First-principles data

Calculations on Mg2La3Ag (P4/mmm) with v2-sregTM yield a N(E) within ~0.4 eV of EF of 1.070 states/eV per atom.